First-principles data

We ran PBEsol on a (110)-oriented RuIr surface (space group P4/mmm, no. 123) (slab thickness = 11.4 Å) and found that its average nearest-neighbor distance is 2.610 Å, its slab thickness between the outermost nuclei is 9.350 Å and its separation of the closest pair of atoms is 2.582 Å.

When a (10-10)-oriented Ta5NbN6 surface (space group P-62m, no. 189) (slab thickness = 13.5 Å) is calculated with PBEsol, the average nearest-neighbor distance is 2.043 Å, the slab thickness between the outermost nuclei is 12.57 Å and the separation of the closest pair of atoms is 1.954 Å.

When a sheet of SnGeSe2 (space group P21/m) (1 layer) is calculated with rev-vdW-DF2, the average nearest-neighbor distance is 2.632 Å, the vertical distance between the top and bottom atoms is 8.425 Å, the a is 4.059 Å and the unit-cell parameter b is 4.435 Å.

When the (010) surface of Ta2O5 (space group Pmmn) (13.1 Å film) is calculated with PBE, the average nearest-neighbor distance is 1.916 Å, the slab thickness between the outermost nuclei is 11.06 Å and the separation of the closest pair of atoms is 1.865 Å.

We ran PBE+D3(BJ) on an isolated sheet of ZrTi2SnS8 (space group Pm, no. 6) (2 layers thick) and found that its average nearest-neighbor distance is 2.452 Å, its vertical distance between the top and bottom atoms is 8.867 Å and its mean interlayer distance is 5.723 Å.

When a (10-10)-oriented hcp Ru surface (space group P6_3/mmc, no. 194) (slab thickness = 11.8 Å) is calculated with PBE, the average nearest-neighbor distance is 2.637 Å, the slab thickness between the outermost nuclei is 9.995 Å and the separation of the closest pair of atoms is 2.623 Å.

When a (110)-oriented MnCo2Ni surface (space group Pmm2, no. 25) (slab thickness = 4.1 Å) is calculated with PBE, the average nearest-neighbor distance is 2.391 Å, the slab thickness between the outermost nuclei is 2.491 Å and the separation of the closest pair of atoms is 2.336 Å.

When the (010) surface of Mg2CdZn2Te5 (space group Imm2) (6.7 Å film) is calculated with r²SCAN, the average nearest-neighbor distance is 2.689 Å, the slab thickness between the outermost nuclei is 4.906 Å and the separation of the closest pair of atoms is 2.606 Å.

When the (11-20) surface of SbAs (space group R3m) (10.1 Å film) is calculated with LDA, the average nearest-neighbor distance is 2.624 Å, the slab thickness between the outermost nuclei is 7.808 Å and the separation of the closest pair of atoms is 2.544 Å.

When the (10-10) facet of cadmoselite (CdSe) (slab thickness = 3.7 Å) is calculated with PBEsol, the average nearest-neighbor distance is 2.569 Å, the slab thickness between the outermost nuclei is 1.907 Å and the separation of the closest pair of atoms is 2.569 Å.

We ran r²SCAN on a (100)-oriented orthorhombic SrHfO3 surface (space group Pnma, no. 62) (slab thickness = 5.8 Å) and found that its average nearest-neighbor distance is 2.075 Å, its slab thickness between the outermost nuclei is 4.751 Å and its separation of the closest pair of atoms is 1.930 Å.

We ran PBEsol on the (001) surface of BaSiN2 (space group Cmce) (7.6 Å film) and found that its average nearest-neighbor distance is 1.938 Å, its slab thickness between the outermost nuclei is 6.320 Å and its separation of the closest pair of atoms is 1.649 Å.